{"formula": "gaseous PtI4", "xc": "ωB97M(2)//PBE0-D3(BJ)", "remark": "the program warned about an electronic state; a species has a lower, rearranged form", "singlet–triplet splitting, ET − ES [kJ mol⁻¹]": 3.9}
{"formula": "interstitial H atom in the vicinity of the a-Al2O3/a-InGaZnO4 interface", "case": "0.1 Å into the amorphous Al2O3 from interface 2, bonded to 1 O at charge +1, bonded to 1 Ga at charge -1, Fermi level at the VBM of amorphous InGaZnO4, against H2 molecules", "xc": "r²SCAN", "remark": "one site in one model; not checked against measurements", "ΔHf (q = -1) [eV]": 3.69}